Within HSE06 on r²SCAN geometries, a Zn atom (bonded to 4 O; 3.80 Å from the defect) at an O vacancy holding one H (charge -1; as H on metal; the missing O was bonded to 1 In, 1 Ga and 1 Zn; nearest metals In at 1.6 Å, Ga at 1.7 Å, Zn at 2.5 Å, Zn at 2.7 Å and Ga at 3.7 Å) in amorphous InGaZnO₄ (a-InGaZnO₄) (remark: such values missed their lab check; a learned potential made the glass; metals trap two of the electrons, and in HSE06 such forms are almost never as stable as charge +1) is found to have a ⁶⁷Zn NMR quadrupolar coupling parameter C_Q of 21.2 MHz.